First-principles data

When Ba2SnTiO6 (space group Fm-3m) (+2% (001) biaxial strain) is calculated with rigid-ion Morse (force field), the V/N is 13.7 Å3/atom. We ran PBEsol on RuCo (space group P3m1) (-1% biaxial strain in the (0001) plane) and found that its V/N is 11.8 Å3/atom.